{"compound": "Sc2In2AlN5", "space_group": "Imm2", "system": "neutral N vacancy (site 1 of 5), 30-atom cell, from the pure elements", "method": "PET-OMat-S (machine-learned potential)", "formation energy [eV]": 1.58}
{"compound": "TaSiC2", "space_group": "P3m1", "system": "neutral Ta vacancy (site 2 of 3), 36-atom cell, from the pure elements", "method": "PW91", "remark": "doubtful: it includes the strain energy of another functional's geometry", "formation energy [eV]": 3.59}